## clean (010) surface of orthorhombic NiSi (Pnma, b < a and b < c), reaction Ru(EtCp)2 → C14H17Ru* + H* (by C-H scission; Ru(EtCp)2 = bis(ethylcyclopentadienyl)ruthenium) at a full inhibitor layer of aniline (bound by aniline → C6H6N* + H*; 2.7 per nm²), in-plane cell area 1.13 nm²
rev-vdW-DF2//r2SCAN+rVV10 results
remark: not checked against measurements; the slab has a lower form
reaction energy from the separated reactants to the adsorbed products: -0.48 eV

## bare TiN(100), reaction RuCpEt(CO)2 → Ru(C5H5)(CO)2* + Et* (RuCpEt(CO)2 = dicarbonyl(cyclopentadienyl)(ethyl)ruthenium) at a full inhibitor layer of acetic acid (bound by AcOH → C2H3O2* + ½ H2; 5.6 per nm²), 1.78 nm² cell, gas at 10 Pa
transition-state theory on rev-vdW-DF2//r2SCAN+rVV10 results
remark: not checked against measurements; a product has no bond to the surface, and might desorb; an unconfirmed saddle; other bonds change too; with estimated vibrations
log10 of the backward rate constant (s⁻¹) at 250 °C: 9.1